{"formula": "FeCoSi", "sg": "P6̄2m", "case": "(101̄0) slab, d_slab = 5.1 Å", "xc": "PBEsol+DMFT", "calculated energy band gap [eV]": 0.00}